First-principles data

Formula	Case	Theory	Remark	Result
amorphous InGaZnO_x (In/Ga/Zn molar ratio 5/1/6)	O atom (neighbours Zn at 1.94 Å (which has 3 O), In at 2.09 Å (6 O), In at 2.16 Å (6 O); 3.1 Å from the defect) at an O vacancy (charge 0; the missing O was bonded to 1 In, 1 Ga and 1 Zn; nearest metals Zn at 1.5 Å, Ga at 1.7 Å, In at 2.7 Å, Zn at 3.2 Å and Zn at 3.4 Å), 1 eV broadening, energy scale calibrated to ZnO's measured peak	r2SCAN with a full core hole	such values missed their lab check; a learned potential made the glass; it may ionize in a larger cell	rising-edge energy at 0.25 Mb in the O K-edge absorption spectrum 531.43 eV; centroid energy of the O K-edge absorption spectrum between 528 and 548 eV 538.26 eV; E_peak (O K-edge XAS, peak 1 of 5) 532.9 eV; O K-edge absorption peak energy (2nd of 5 peaks) 534.8 eV; energy of the 3rd of 5 peaks in the O K-edge XAS spectrum 536.5 eV; O K-edge NEXAFS peak position (4th of 5) 538.2 eV
amorphous InGaZnO4	O atom (neighbours In at 2.05 Å (which has 5 O), In at 2.06 Å (5 O), In at 2.19 Å (6 O)), defect-free, quenched sample 4, 1 eV broadening, energy scale calibrated to ZnO's measured peak	r2SCAN with a full core hole	such values missed their lab check; a learned potential made the glass	rising-edge energy at 0.25 Mb in the O K-edge absorption spectrum 531.10 eV; centroid energy of the O K-edge absorption spectrum between 528 and 548 eV 538.29 eV; E_peak (O K-edge XAS, peak 1 of 4) 533.3 eV; O K-edge absorption peak energy (2nd of 4 peaks) 537.6 eV; energy of the 3rd of 4 peaks in the O K-edge XAS spectrum 539.3 eV; O K-edge NEXAFS peak position (4th of 4) 544.9 eV
amorphous InGaZnO_x (In/Ga/Zn molar ratio 3/1/1)	mean spectrum of 8 random O atoms, defect-free, quenched sample 3, 1 eV broadening, energy scale calibrated to ZnO's measured peak	LAK with a full core hole on r2SCAN geometries	such values missed their lab check; a learned potential made the glass	rising-edge energy at 0.25 Mb in the O K-edge absorption spectrum 531.84 eV; centroid energy of the O K-edge absorption spectrum between 528 and 548 eV 538.46 eV; E_peak (O K-edge XAS, peak 1 of 2) 533.6 eV; O K-edge absorption peak energy (2nd of 2 peaks) 538.5 eV
amorphous InGaZnO_x (In/Ga/Zn molar ratio 5/1/3)	O atom (neighbours Ga at 1.82 Å (which has 4 O), Ga at 1.83 Å (4 O), Zn at 2.05 Å (5 O)), defect-free, quenched sample 2, 1 eV broadening, energy scale calibrated to ZnO's measured peak	r2SCAN with half a core hole	such values missed their lab check; a learned potential made the glass	rising-edge energy at 0.25 Mb in the O K-edge absorption spectrum 532.70 eV; centroid energy of the O K-edge absorption spectrum between 528 and 548 eV 539.10 eV; oxygen K-shell absorption peak energy E_p (only peak) 537.0 eV
amorphous InGaZnO_x (In/Ga/Zn molar ratio 1/3/6)	O atom (neighbours Zn at 1.90 Å (which has 5 O), Zn at 1.91 Å (4 O), Zn at 1.97 Å (4 O), Zn at 2.02 Å (4 O)), defect-free, quenched sample 4, rearranged to a lower form, 1 eV broadening, energy scale calibrated to ZnO's measured peak	r2SCAN with a full core hole	such values missed their lab check; a learned potential made the glass	rising-edge energy at 0.25 Mb in the O K-edge absorption spectrum 532.46 eV; centroid energy of the O K-edge absorption spectrum between 528 and 548 eV 538.90 eV; E_peak (O K-edge XAS, peak 1 of 3) 534.3 eV; O K-edge absorption peak energy (2nd of 3 peaks) 536.7 eV; energy of the 3rd of 3 peaks in the O K-edge XAS spectrum 546.3 eV
amorphous InGaO_x (In/Ga = 3/1)	O atom (neighbours Ga at 1.81 Å (which has 4 O), In at 2.12 Å (5 O), In at 2.16 Å (5 O); 3.39 Å from the defect) at an O vacancy (charge 0; the missing O was bonded to 4 In; nearest metals In at 1.9 Å, In at 2.1 Å, In at 2.3 Å, In at 3.0 Å and Ga at 3.2 Å), 1 eV broadening, energy scale calibrated to ZnO's measured peak	r2SCAN with a full core hole	such values missed their lab check; a learned potential made the glass; it may ionize in a larger cell	rising-edge energy at 0.25 Mb in the O K-edge absorption spectrum 531.86 eV; centroid energy of the O K-edge absorption spectrum between 528 and 548 eV 538.55 eV; E_peak (O K-edge XAS, peak 1 of 2) 534.4 eV; O K-edge absorption peak energy (2nd of 2 peaks) 536.6 eV
amorphous In-Ga-Zn oxide (In:Ga:Zn = 4:2:3)	O atom (of those within 4 Å) whose 1s level changes most at an O vacancy (charge 0)	r2SCAN with a full core hole	such values missed their lab check; a learned potential made the glass; some sites may ionize in a larger cell; some sites include a lasting rearrangement of the glass	photon energy at which the O K-edge absorption cross-section rises to 0.25 Mb (mean of 15 sites, 1 eV broadening, calibrated on the experimental ZnO peak) 531.43 eV; lowest site-resolved O K-edge NEXAFS onset (15 sites, threshold of 0.25 Mb, spectra broadened by 1 eV and calibrated to the experimental peak of ZnO) 530.86 eV; photon energy at which the O K-edge absorption cross-section rises to 0.25 Mb (highest of 15 sites, 1 eV broadening, calibrated on the experimental ZnO peak) 532.35 eV; variability (1 SD) of the O K-edge absorption threshold across 15 sites 0.40 eV; O K-edge XAS centroid (528–548 eV, 1 eV broadening, calibrated to the measured ZnO peak, averaged over 15 sites) 538.45 eV; center of gravity of the O K-edge absorption spectrum between 528 and 548 eV (broadened by 1 eV, calibrated against the measured peak of ZnO, lowest of 15 sites) 538.00 eV
amorphous In-Ga-Zn oxide (In:Ga:Zn = 1:1:2)	O atom (of a hydroxyl; neighbours Ga at 1.95 Å (which has 4 O), Zn at 2.01 Å (4 O), In at 2.35 Å (5 O); H at 0.981 Å; 0.98 Å from the defect) at interstitial H (charge +1; as a hydroxyl; nearest metals Ga at 2.5 Å, Zn at 2.6 Å, Zn at 2.6 Å, Ga at 2.7 Å and In at 2.7 Å), 1 eV broadening, energy scale calibrated to ZnO's measured peak	r2SCAN with half a core hole	such values missed their lab check; a learned potential made the glass	rising-edge energy at 0.25 Mb in the O K-edge absorption spectrum 534.50 eV; centroid energy of the O K-edge absorption spectrum between 528 and 548 eV 540.32 eV; E_peak (O K-edge XAS, peak 1 of 2) 536.5 eV; O K-edge absorption peak energy (2nd of 2 peaks) 540.3 eV